Relaxed structures from a DFT study of a Ge dangling bond (backed by two Ge and one Si) near the interface of SiO2 on relaxed Si0.25Ge0.75(001)

They can include metastable forms and reference structures, such as a clean host or a free molecule. Learned potentials proposed many of the starting structures, and made any amorphous part.

A reaction's end (Ge70H4O72Si66), relaxed in r2SCAN:
212
Lattice="11.2212 0 0 0 11.2212 0 0.0683 0.5976 30.4881" pbc="T T T"
O 10.647 5.537 0.121
Ge 1.943 7.687 0.219
O 11.14 0.306 0.349
O 5.428 9.326 0.427
O 3.597 11.134 0.435
Ge 6.697 1.177 0.496
Si 4.795 4.787 0.712
Si 6.675 6.364 0.721
Si 0.966 1.477 0.807
Si 10.106 10.339 0.822
Si 9.656 4.502 0.872
Ge 2.646 5.665 1.521
Si 5.926 8.386 1.662
Si 2.767 0.368 1.806
Ge 0.176 8.57 1.835
Ge 5.686 2.923 1.934
Ge 8.356 0.163 2.021
Ge 11.007 2.995 2.106
Ge 8.329 5.762 2.309
H 3.266 6.419 2.889
Ge 4.179 1.592 3.32
Ge 1.422 4.347 3.304
Ge 7.056 9.814 3.333
Ge 1.562 9.998 3.265
Ge 9.894 7.298 3.371
Ge 4.483 7.419 3.416
Ge 9.694 1.563 3.531
Ge 7.04 4.193 3.572
Ge 0.049 0.115 4.732
Si 2.832 2.995 4.74
Ge 0.033 5.785 4.738
Ge 5.594 11.312 4.692
Ge 5.623 5.723 4.833
Si 8.506 8.601 4.812
Si 2.905 8.68 4.774
Si 8.447 2.94 4.991
Ge 1.441 1.586 6.123
Ge 1.481 7.21 6.107
Ge 7.004 1.491 6.192
Si 4.169 4.356 6.17
Si 9.878 4.386 6.192
Ge 7.1 7.178 6.163
Si 4.244 10 6.182
Si 9.866 9.976 6.167
Ge 5.644 8.596 7.545
Ge 2.848 0.169 7.561
Ge 0.038 2.981 7.559
Ge 5.59 2.958 7.552
Ge 2.825 5.773 7.562
Ge 8.482 5.759 7.587
Ge 0.039 8.588 7.551
Ge 8.472 11.343 7.579
Ge 4.21 1.585 9.022
Ge 9.849 1.576 8.989
Ge 7.056 4.332 8.982
Ge 1.443 4.357 9.002
Ge 4.23 7.195 8.975
Ge 9.848 7.196 9.01
Ge 1.458 9.968 8.999
Ge 7.062 9.955 9.003
Si 2.848 3 10.404
Si 8.474 2.967 10.38
Ge 11.224 5.737 10.406
Ge 5.617 5.751 10.375
Si 2.862 8.583 10.391
Si 8.443 8.588 10.394
Ge 0.028 11.373 10.412
Ge 5.644 11.377 10.407
Si 9.812 9.962 11.742
Ge 1.466 1.609 11.797
Ge 7.089 1.599 11.79
Si 9.823 4.327 11.778
Si 4.218 4.37 11.771
Ge 1.458 7.154 11.76
Ge 7.035 7.181 11.768
Si 4.242 9.961 11.757
Ge 8.426 5.724 13.144
Ge 11.185 8.542 13.088
Ge 11.243 3.006 13.217
Ge 5.66 3.054 13.16
Ge 2.83 5.716 13.207
Ge 5.592 8.571 13.188
Ge 2.909 11.385 13.152
Ge 8.488 11.365 13.185
Ge 1.392 9.957 14.419
Ge 4.343 1.607 14.578
Ge 9.844 1.601 14.636
Ge 9.837 7.089 14.554
Ge 4.142 7.187 14.635
Ge 7.088 9.92 14.58
Ge 1.448 4.341 14.728
Ge 7.001 4.461 14.682
Si 8.511 8.528 15.934
Si 2.664 8.594 15.917
Si 2.885 2.871 16.045
Si 8.429 3.021 15.986
Ge 0.083 11.345 15.954
Ge 5.76 11.367 15.998
Ge 11.242 5.818 16.137
Ge 5.566 5.919 16.141
Ge 3.772 10.368 17.028
Si 2.042 0.857 17.123
Si 10.311 9.514 17.117
Si 7.217 1.554 17.34
Si 0.837 7.836 17.26
Si 4.268 4.298 17.382
Si 7.058 7.389 17.428
Ge 9.901 4.209 17.49
H 10.919 3.163 17.97
O 8.424 0.906 18.282
O 7.735 6.276 18.393
Si 5.551 2.669 18.544
O 3.3 5.086 18.498
O 6.485 8.552 18.455
H 3.972 10.013 18.497
O 9.895 9.946 18.657
O 1.864 0.798 18.784
O 1.03 7.71 18.909
O 4.369 1.607 18.976
Si 8.881 5.507 19.232
Si 9.007 11.089 19.382
O 0.891 5.222 19.646
Si 2.93 1.587 19.718
O 2.276 3.043 19.834
Si 2.382 4.626 19.756
O 9.946 6.618 19.768
O 6.229 3.18 19.924
Si 0.327 6.707 19.971
Si 6.647 9.163 19.951
O 7.701 10.383 20.038
O 9.957 0.63 20.473
O 8.155 4.839 20.527
O 5.203 9.695 20.491
Si 6.706 4.277 20.992
O 5.578 5.437 21.03
O 7.139 8.007 20.994
O 3.185 1.002 21.185
O 2.982 5.116 21.162
O 3.951 7.513 21.254
O 0.671 7.147 21.48
Si 4.217 5.981 21.698
Si 4.406 8.991 21.726
Si 10.549 11.477 21.948
O 3.114 9.83 22.191
O 10.049 9.958 22.157
O 0.941 11.465 22.18
O 6.835 3.516 22.397
Si 2.548 11.346 22.373
Si 6.926 7.989 22.605
O 5.521 8.771 22.911
O 9.901 1.248 23.043
Si 0.496 6.891 23.063
O 6.901 6.474 23.153
O 4.223 5.838 23.309
O 11.009 5.473 23.375
O 8.132 8.692 23.37
Si 9.657 9.144 23.485
O 10.736 7.987 23.704
O 3.089 0.644 23.807
O 1.92 6.982 23.806
Si 6.556 3.066 23.917
O 5.175 2.248 24.061
O 7.708 2.024 24.351
Si 9.318 1.958 24.373
O 9.866 3.455 24.412
Si 3.206 6.295 24.487
Si 10.142 5.004 24.66
Si 7.172 5.932 24.663
O 6.556 4.434 24.806
O 8.772 5.844 24.843
O 9.679 10.072 24.768
Si 4.074 1.38 24.866
O 2.809 4.99 25.337
O 3.92 7.381 25.442
O 9.769 1.206 25.734
O 3.174 2.416 25.709
O 6.52 7.006 25.701
O 4.768 11.571 25.924
O 10.998 5.2 26.009
Si 10.211 10.898 26.008
O 0.607 10.804 26.116
Si 3.224 3.863 26.407
Si 5.178 7.591 26.439
O 5.197 9.155 26.876
O 4.674 4.165 27.052
Si 4.502 10.593 27.205
O 9.571 10.249 27.346
O 2.894 10.475 27.372
Si 1.407 11.055 27.508
O 2.207 3.858 27.637
Si 10.759 5.145 27.602
O 1.298 1.406 27.827
O 5.004 6.692 27.777
O 9.246 5.641 27.933
O 10.95 3.614 28.155
Si 5.263 5.143 28.19
O 6.833 4.763 28.288
O 0.611 6.146 28.287
Si 1.171 2.901 28.398
O 5.05 11.191 28.63
Si 10.287 9.738 28.706
O 0.619 10.245 28.668
O 10.341 8.151 28.936
Si 8.085 5.454 29.034
O 4.569 4.924 29.636
Si 0.258 7.125 29.557
O 7.504 6.832 29.72
H 7.472 2.344 29.761
O 9.473 10.412 29.927
O 1.554 2.867 29.964
O 8.683 4.502 30.223
Si 5.113 11.364 30.261

A reaction's end (Ge70H4O72Si66), relaxed in r2SCAN:
212
Lattice="11.2212 0 0 0 11.2212 0 0.0683 0.5976 30.4881" pbc="T T T"
O 10.688 5.532 0.115
Ge 1.935 7.771 0.233
O 11.135 0.322 0.359
O 5.393 9.281 0.439
O 3.611 11.139 0.447
Ge 6.726 1.118 0.506
Si 5.063 4.665 0.619
Si 6.747 6.396 0.696
Si 0.978 1.481 0.812
Si 10.111 10.348 0.832
Si 9.685 4.499 0.853
H 3.673 5.099 1.163
Si 5.846 8.345 1.706
Si 2.764 0.362 1.81
Ge 0.175 8.601 1.878
Ge 8.365 0.135 2.049
Ge 5.742 2.845 1.975
Ge 2.48 6.133 1.998
Ge 11.028 3.009 2.11
Ge 8.36 5.749 2.297
Ge 4.148 1.595 3.336
Ge 4.257 7.254 3.282
Ge 7.023 9.796 3.323
Ge 1.561 10.021 3.3
Ge 1.377 4.386 3.38
Ge 9.879 7.303 3.39
Ge 9.693 1.58 3.529
Ge 7.04 4.21 3.579
Ge 0.031 0.13 4.747
Ge 5.573 11.302 4.693
Si 2.815 3.011 4.763
Ge 5.551 5.736 4.773
Ge 11.197 5.801 4.809
Si 2.9 8.643 4.75
Si 8.469 8.603 4.816
Si 8.434 2.944 4.996
Ge 1.425 1.591 6.137
Ge 1.462 7.228 6.124
Ge 7.049 7.162 6.133
Ge 6.986 1.489 6.187
Si 4.168 4.363 6.175
Si 9.838 4.38 6.231
Si 4.219 9.977 6.17
Si 9.843 9.977 6.167
Ge 5.627 8.591 7.539
Ge 2.835 0.159 7.554
Ge 0.024 2.984 7.578
Ge 5.577 2.956 7.555
Ge 2.813 5.778 7.562
Ge 8.432 5.764 7.59
Ge 0.016 8.596 7.562
Ge 8.455 11.345 7.578
Ge 4.194 1.579 9.018
Ge 9.832 1.575 8.996
Ge 7.031 4.33 8.994
Ge 1.434 4.363 9.007
Ge 4.216 7.197 8.977
Ge 9.818 7.197 9.005
Ge 1.441 9.973 9.004
Ge 7.045 9.953 8.998
Si 2.837 2.998 10.404
Si 8.46 2.969 10.385
Ge 11.206 5.741 10.403
Ge 5.596 5.753 10.383
Si 2.848 8.586 10.392
Si 8.426 8.59 10.395
Ge 5.63 11.376 10.405
Ge 11.236 11.376 10.418
Si 9.798 9.962 11.743
Ge 1.456 1.612 11.799
Ge 7.075 1.597 11.792
Si 9.812 4.329 11.78
Si 4.203 4.367 11.774
Ge 1.443 7.156 11.758
Ge 7.021 7.181 11.769
Si 4.231 9.962 11.758
Ge 8.416 5.726 13.145
Ge 11.174 8.544 13.088
Ge 11.235 3.008 13.218
Ge 5.649 3.053 13.163
Ge 2.816 5.716 13.207
Ge 5.581 8.572 13.19
Ge 2.9 11.387 13.153
Ge 8.476 11.365 13.187
Ge 1.384 9.958 14.417
Ge 4.336 1.605 14.582
Ge 9.836 1.6 14.635
Ge 9.829 7.09 14.554
Ge 4.133 7.186 14.634
Ge 7.08 9.919 14.582
Ge 1.441 4.341 14.73
Ge 6.993 4.461 14.683
Si 8.507 8.53 15.935
Si 2.657 8.595 15.914
Si 2.878 2.871 16.047
Si 8.424 3.021 15.985
Ge 0.078 11.347 15.954
Ge 5.755 11.365 16.003
Ge 11.234 5.818 16.134
Ge 5.56 5.921 16.142
Ge 3.765 10.366 17.031
Si 2.037 0.857 17.125
Si 10.307 9.516 17.118
Si 7.219 1.552 17.341
Si 0.832 7.835 17.255
Si 4.265 4.297 17.381
Si 7.057 7.392 17.428
Ge 9.899 4.208 17.486
H 10.918 3.163 17.966
O 8.429 0.911 18.287
O 7.736 6.28 18.393
Si 5.551 2.667 18.539
O 3.303 5.08 18.505
O 6.491 8.559 18.455
H 3.961 10.006 18.5
O 9.9 9.951 18.66
O 1.86 0.8 18.786
O 1.032 7.706 18.902
O 4.367 1.606 18.967
Si 8.883 5.507 19.226
Si 9.014 11.095 19.387
O 0.895 5.217 19.649
Si 2.933 1.583 19.717
O 2.28 3.039 19.85
Si 2.385 4.622 19.762
O 9.95 6.615 19.768
O 6.225 3.176 19.922
Si 0.331 6.704 19.967
Si 6.657 9.167 19.951
O 7.709 10.388 20.043
O 9.966 0.635 20.479
O 8.16 4.832 20.519
O 5.213 9.696 20.495
Si 6.712 4.271 20.987
O 5.587 5.434 21.031
O 7.154 8.009 20.99
O 3.203 0.99 21.179
O 2.987 5.116 21.167
O 3.962 7.509 21.25
O 0.682 7.153 21.472
Si 4.226 5.979 21.697
Si 4.418 8.985 21.727
Si 10.566 11.486 21.952
O 3.125 9.821 22.194
O 10.061 9.969 22.165
O 0.958 11.466 22.18
O 6.848 3.507 22.39
Si 2.566 11.34 22.37
Si 6.944 7.988 22.601
O 5.534 8.761 22.911
O 9.933 1.263 23.051
O 6.934 6.471 23.145
Si 0.508 6.891 23.054
O 4.238 5.837 23.307
O 11.017 5.473 23.357
O 8.144 8.698 23.368
Si 9.671 9.146 23.487
O 10.747 7.986 23.698
O 3.115 0.636 23.802
O 1.93 6.975 23.801
Si 6.58 3.065 23.913
O 5.207 2.235 24.067
O 7.743 2.039 24.352
Si 9.352 1.967 24.386
O 9.917 3.457 24.455
Si 3.219 6.298 24.483
Si 10.177 5.015 24.665
Si 7.199 5.932 24.656
O 6.579 4.437 24.794
O 9.693 10.065 24.777
Si 4.096 1.372 24.864
O 8.797 5.84 24.852
O 2.835 4.998 25.349
O 3.934 7.394 25.427
O 9.786 1.2 25.744
O 3.188 2.417 25.689
O 6.537 7.009 25.687
O 4.779 11.568 25.935
O 11.063 5.254 25.99
Si 10.226 10.893 26.015
O 0.622 10.801 26.122
Si 3.273 3.857 26.395
Si 5.193 7.59 26.424
O 5.212 9.148 26.881
O 4.75 4.139 26.991
Si 4.514 10.585 27.212
O 9.586 10.249 27.355
O 2.907 10.465 27.377
Si 1.425 11.062 27.509
Si 10.845 5.189 27.586
O 2.3 3.852 27.663
O 5.016 6.668 27.749
O 1.333 1.417 27.813
O 9.339 5.696 27.921
O 11.023 3.651 28.123
Si 5.354 5.123 28.111
O 6.939 4.816 28.178
O 0.69 6.181 28.293
Si 1.225 2.911 28.394
O 5.06 11.172 28.642
Si 10.305 9.743 28.714
O 0.632 10.267 28.677
O 10.371 8.157 28.94
Si 8.157 5.499 28.99
O 4.733 4.83 29.581
Si 0.294 7.142 29.57
O 7.561 6.869 29.683
H 7.47 2.342 29.781
O 9.487 10.409 29.937
O 1.57 2.862 29.966
O 8.709 4.528 30.186
Si 5.118 11.327 30.277

A reaction's end (Ge70H4O72Si66), relaxed in r2SCAN:
212
Lattice="11.2212 0 0 0 11.2212 0 0.0683 0.5976 30.4881" pbc="T T T"
O 10.638 5.552 0.131
Ge 1.949 7.694 0.266
O 11.145 0.277 0.401
O 3.618 11.157 0.413
Ge 6.695 1.177 0.498
O 5.402 9.306 0.454
Si 4.764 4.82 0.712
Si 6.661 6.365 0.718
Si 0.954 1.482 0.8
Si 10.045 10.358 0.812
Si 9.666 4.488 0.867
Si 5.871 8.358 1.711
Ge 11.192 8.387 1.665
Si 2.795 0.42 1.758
Ge 2.83 5.862 1.759
Ge 5.661 2.933 1.915
Ge 8.337 0.18 2.047
Ge 11.061 3.033 2.116
Ge 8.284 5.69 2.3
H 0.636 9.058 3.027
Ge 4.27 7.22 3.239
Ge 4.18 1.602 3.342
Ge 1.488 4.415 3.3
Ge 7.037 9.805 3.319
Ge 9.806 7.209 3.396
Ge 9.713 1.598 3.514
Ge 1.756 10.207 3.454
Ge 6.994 4.163 3.596
Ge 0.037 5.768 4.749
Ge 5.598 11.298 4.695
Ge 0.029 0.182 4.801
Si 2.827 3.016 4.753
Ge 5.563 5.747 4.776
Si 2.974 8.593 4.772
Si 8.479 8.602 4.809
Si 8.441 2.935 4.994
Ge 1.462 7.22 6.111
Ge 7.065 7.16 6.137
Ge 7.003 1.483 6.195
Ge 1.459 1.622 6.165
Si 4.183 4.362 6.17
Si 9.87 4.382 6.199
Si 4.259 9.97 6.182
Si 9.859 9.961 6.172
Ge 2.855 0.151 7.557
Ge 0.03 2.996 7.586
Ge 5.592 2.958 7.554
Ge 2.821 5.772 7.554
Ge 8.463 5.761 7.574
Ge 0.034 8.587 7.564
Ge 5.653 8.584 7.555
Ge 8.468 11.335 7.581
Ge 4.212 1.577 9.018
Ge 9.845 1.57 8.995
Ge 7.055 4.33 8.984
Ge 1.445 4.369 9.013
Ge 4.224 7.19 8.976
Ge 9.833 7.19 9.007
Ge 7.064 9.948 9.011
Ge 1.457 9.968 9.005
Si 2.848 2.995 10.401
Si 8.472 2.965 10.383
Ge 5.612 5.747 10.376
Ge 11.218 5.741 10.411
Si 2.861 8.579 10.394
Si 8.443 8.583 10.401
Ge 0.027 11.371 10.418
Ge 5.644 11.374 10.41
Si 9.812 9.958 11.747
Ge 1.466 1.609 11.798
Ge 7.088 1.597 11.794
Si 9.822 4.325 11.781
Si 4.216 4.364 11.771
Ge 1.454 7.155 11.764
Ge 7.031 7.177 11.769
Si 4.241 9.958 11.759
Ge 8.424 5.721 13.146
Ge 11.184 8.542 13.094
Ge 11.244 3.005 13.219
Ge 5.659 3.051 13.163
Ge 2.827 5.711 13.206
Ge 5.59 8.568 13.19
Ge 2.909 11.384 13.152
Ge 8.487 11.363 13.188
Ge 1.392 9.958 14.421
Ge 4.341 1.604 14.58
Ge 9.844 1.599 14.638
Ge 9.835 7.086 14.555
Ge 4.141 7.184 14.634
Ge 7.087 9.918 14.581
Ge 1.449 4.339 14.731
Ge 7 4.459 14.684
Si 8.511 8.527 15.934
Si 2.665 8.593 15.916
Si 2.886 2.868 16.049
Si 8.429 3.019 15.987
Ge 0.085 11.345 15.957
Ge 5.758 11.363 16
Ge 11.241 5.815 16.138
Ge 5.565 5.918 16.141
Ge 3.772 10.365 17.032
Si 2.043 0.856 17.128
Si 10.312 9.512 17.117
Si 7.218 1.55 17.339
Si 0.838 7.834 17.257
Si 4.269 4.297 17.385
Si 7.058 7.39 17.426
Ge 9.901 4.206 17.492
H 10.92 3.16 17.972
O 8.425 0.901 18.281
O 7.735 6.276 18.39
Si 5.554 2.668 18.544
O 3.301 5.085 18.501
O 6.486 8.554 18.452
H 3.971 10.009 18.501
O 9.9 9.944 18.657
O 1.867 0.798 18.789
O 1.034 7.708 18.905
O 4.372 1.607 18.978
Si 8.882 5.508 19.229
Si 9.011 11.088 19.382
O 0.891 5.221 19.647
Si 2.934 1.587 19.721
O 2.281 3.044 19.84
Si 2.383 4.627 19.758
O 9.947 6.62 19.763
O 6.239 3.174 19.922
Si 6.65 9.162 19.949
Si 0.329 6.708 19.967
O 7.706 10.379 20.04
O 9.961 0.635 20.47
O 8.158 4.842 20.527
O 5.207 9.696 20.491
Si 6.711 4.274 20.99
O 5.578 5.429 21.024
O 7.138 8 20.987
O 3.195 1.003 21.189
O 2.98 5.122 21.163
O 3.961 7.512 21.26
O 0.671 7.156 21.475
Si 4.222 5.979 21.699
Si 4.415 8.992 21.729
Si 10.558 11.481 21.944
O 10.05 9.963 22.147
O 3.123 9.83 22.195
O 0.949 11.461 22.175
O 6.842 3.515 22.395
Si 2.556 11.346 22.375
Si 6.931 7.981 22.599
O 5.534 8.775 22.912
O 9.921 1.259 23.04
O 6.893 6.467 23.149
Si 0.503 6.897 23.058
O 4.23 5.83 23.308
O 11.006 5.484 23.367
O 8.15 8.665 23.357
Si 9.665 9.144 23.473
O 10.759 8.004 23.707
O 3.094 0.645 23.81
O 1.93 6.977 23.794
Si 6.567 3.062 23.915
O 5.188 2.24 24.058
O 7.725 2.025 24.346
Si 9.336 1.963 24.373
O 9.882 3.46 24.426
Si 3.21 6.289 24.483
Si 10.145 5.015 24.656
Si 7.17 5.928 24.659
O 9.663 10.086 24.746
O 6.562 4.428 24.807
O 8.77 5.847 24.833
Si 4.085 1.379 24.866
O 2.807 4.985 25.33
O 3.921 7.373 25.441
O 9.786 1.204 25.732
O 3.19 2.418 25.71
O 6.519 7.001 25.698
O 4.779 11.571 25.925
O 11 5.235 26.003
Si 10.215 10.89 25.99
O 0.611 10.777 26.095
Si 3.229 3.866 26.406
Si 5.178 7.587 26.437
O 5.196 9.153 26.865
O 4.673 4.177 27.056
Si 4.509 10.591 27.203
O 9.574 10.23 27.323
O 2.899 10.49 27.372
Si 1.406 11.059 27.485
O 2.203 3.86 27.629
Si 10.753 5.164 27.594
O 1.274 1.415 27.772
O 5.006 6.701 27.782
O 9.239 5.657 27.926
O 10.94 3.627 28.13
Si 5.254 5.152 28.203
O 6.824 4.77 28.309
O 0.606 6.156 28.291
Si 1.154 2.901 28.368
O 5.069 11.17 28.631
Si 10.288 9.751 28.693
O 0.613 10.27 28.657
Si 8.087 5.46 29.037
O 10.354 8.172 28.971
O 4.541 4.936 29.639
Si 0.272 7.126 29.57
O 7.525 6.84 29.73
H 7.475 2.343 29.766
O 1.521 2.834 29.935
O 9.455 10.45 29.892
O 8.703 4.493 30.206
Si 5.138 11.338 30.262

A reaction's end (Ge70H4O72Si66), relaxed in r2SCAN:
212
Lattice="11.2212 0 0 0 11.2212 0 0.0683 0.5976 30.4881" pbc="T T T"
O 10.581 5.56 0.103
O 11.143 0.321 0.351
O 3.579 11.128 0.438
Ge 6.68 1.177 0.501
Ge 1.675 7.423 0.483
O 5.378 9.301 0.456
Si 4.801 4.82 0.71
Si 6.686 6.383 0.72
Si 0.976 1.49 0.812
Si 10.088 10.376 0.824
Si 9.639 4.493 0.89
Si 5.888 8.373 1.713
Si 2.768 0.379 1.817
Ge 5.675 2.939 1.928
Ge 2.911 5.814 1.868
Ge 8.348 0.189 2.03
Ge 0.104 8.647 1.958
Ge 11.055 3.037 2.108
Ge 8.315 5.751 2.32
Ge 4.178 1.605 3.327
Ge 1.46 4.409 3.33
Ge 4.303 7.264 3.282
Ge 7.051 9.821 3.319
Ge 1.586 10.027 3.313
Ge 9.866 7.272 3.417
Ge 9.714 1.596 3.517
Ge 7.017 4.195 3.588
Ge 0.04 0.135 4.746
Si 2.918 8.622 4.742
Ge 5.591 11.306 4.687
Si 2.832 3.007 4.754
Ge 5.571 5.746 4.79
Ge 0.033 5.785 4.776
Si 8.481 8.613 4.821
Si 8.44 2.941 4.987
Ge 1.44 1.596 6.131
Ge 1.476 7.224 6.122
Ge 7.066 7.169 6.141
Ge 7 1.487 6.188
Si 4.178 4.364 6.173
Si 9.863 4.381 6.202
Si 4.233 9.973 6.155
Si 9.858 9.98 6.17
Ge 2.849 0.157 7.544
Ge 5.636 8.593 7.539
Ge 0.032 2.983 7.569
Ge 5.591 2.959 7.552
Ge 2.822 5.773 7.563
Ge 8.461 5.765 7.577
Ge 0.031 8.595 7.559
Ge 8.465 11.344 7.58
Ge 4.206 1.578 9.011
Ge 9.843 1.575 8.992
Ge 7.052 4.333 8.983
Ge 1.44 4.361 9.005
Ge 4.225 7.196 8.975
Ge 9.834 7.197 9.004
Ge 1.455 9.974 8.999
Ge 7.054 9.951 8.999
Si 2.845 2.995 10.399
Si 8.471 2.969 10.382
Ge 11.216 5.739 10.403
Ge 5.612 5.752 10.376
Si 2.858 8.585 10.39
Si 8.436 8.587 10.393
Ge 0.025 11.374 10.414
Ge 5.639 11.376 10.404
Si 9.808 9.961 11.741
Ge 1.464 1.61 11.797
Ge 7.084 1.599 11.789
Si 9.82 4.328 11.779
Si 4.214 4.367 11.768
Ge 1.452 7.156 11.757
Ge 7.031 7.18 11.768
Si 4.239 9.961 11.757
Ge 8.423 5.723 13.145
Ge 11.181 8.543 13.088
Ge 11.242 3.007 13.217
Ge 5.657 3.053 13.161
Ge 2.826 5.715 13.203
Ge 5.589 8.571 13.188
Ge 2.907 11.386 13.152
Ge 8.485 11.365 13.184
Ge 1.391 9.958 14.418
Ge 4.34 1.607 14.579
Ge 9.842 1.6 14.636
Ge 9.835 7.088 14.553
Ge 4.14 7.186 14.634
Ge 7.086 9.919 14.579
Ge 1.448 4.341 14.728
Ge 6.998 4.461 14.683
Si 8.509 8.526 15.932
Si 2.664 8.595 15.916
Si 2.885 2.872 16.048
Si 8.429 3.021 15.986
Ge 0.084 11.346 15.955
Ge 5.758 11.366 15.998
Ge 11.242 5.817 16.136
Ge 5.565 5.92 16.144
Ge 3.772 10.368 17.031
Si 2.042 0.858 17.127
Si 10.311 9.51 17.11
Si 7.218 1.551 17.339
Si 0.838 7.835 17.257
Si 4.268 4.298 17.387
Si 7.06 7.389 17.431
Ge 9.903 4.208 17.49
H 10.924 3.165 17.971
O 8.427 0.901 18.28
O 7.738 6.275 18.396
Si 5.555 2.669 18.546
O 3.304 5.082 18.51
O 6.493 8.551 18.462
H 3.973 10.013 18.5
O 9.893 9.935 18.652
O 1.865 0.803 18.788
O 1.033 7.711 18.907
O 4.37 1.611 18.981
Si 8.886 5.507 19.232
Si 9.012 11.084 19.376
Si 2.932 1.589 19.723
O 0.897 5.226 19.663
Si 2.386 4.627 19.768
O 9.95 6.619 19.773
O 2.278 3.044 19.853
O 6.237 3.174 19.928
Si 0.331 6.714 19.974
Si 6.657 9.162 19.957
O 7.709 10.383 20.043
O 9.974 0.619 20.462
O 8.164 4.836 20.529
O 5.213 9.695 20.5
Si 6.717 4.271 20.994
O 5.587 5.429 21.038
O 7.152 8.008 21.002
O 3.191 0.998 21.188
O 2.989 5.119 21.174
O 3.969 7.51 21.267
O 0.672 7.169 21.481
Si 4.229 5.978 21.708
Si 4.421 8.99 21.736
Si 10.56 11.468 21.937
O 3.128 9.827 22.203
O 10.05 9.953 22.157
O 0.95 11.452 22.185
O 6.851 3.509 22.4
Si 2.558 11.342 22.378
Si 6.939 7.987 22.612
O 5.537 8.775 22.921
O 9.907 1.244 23.023
Si 0.512 6.912 23.065
O 6.905 6.471 23.158
O 4.236 5.832 23.319
O 11.027 5.494 23.378
O 8.149 8.677 23.384
Si 9.668 9.149 23.493
O 10.761 8.007 23.724
O 3.097 0.644 23.813
O 1.941 7 23.799
Si 6.572 3.057 23.919
O 5.187 2.245 24.064
Si 9.329 1.961 24.348
O 9.846 3.468 24.347
O 7.716 2.004 24.352
Si 3.217 6.305 24.489
Si 10.143 5.004 24.64
Si 7.183 5.928 24.665
O 6.582 4.424 24.811
O 8.785 5.857 24.842
O 9.678 10.092 24.769
Si 4.082 1.385 24.87
O 2.799 5.008 25.342
O 3.934 7.389 25.445
O 9.817 1.234 25.712
O 3.181 2.432 25.699
O 6.531 6.996 25.709
O 4.769 11.584 25.941
O 10.989 5.144 26.003
Si 10.233 10.921 25.997
O 0.626 10.792 26.112
Si 3.22 3.875 26.404
Si 5.194 7.595 26.441
O 5.228 9.162 26.87
O 4.662 4.188 27.058
Si 4.518 10.59 27.212
O 9.587 10.3 27.347
O 2.911 10.441 27.373
Si 1.43 11.036 27.504
O 2.193 3.856 27.626
Si 10.741 5.086 27.591
O 1.333 1.387 27.821
O 5.008 6.711 27.787
O 9.236 5.593 27.937
O 10.948 3.568 28.161
Si 5.244 5.159 28.206
O 6.809 4.762 28.322
O 0.589 6.107 28.269
Si 1.185 2.878 28.397
O 5.049 11.176 28.648
Si 10.302 9.757 28.693
O 0.641 10.231 28.67
O 10.339 8.159 28.875
Si 8.077 5.437 29.052
Si 0.183 7.087 29.501
O 4.527 4.956 29.643
H 7.438 2.323 29.746
O 7.539 6.836 29.724
O 9.493 10.4 29.931
O 1.575 2.853 29.958
O 8.674 4.481 30.239
Si 5.105 11.345 30.285
H 2.749 9.043 30.444
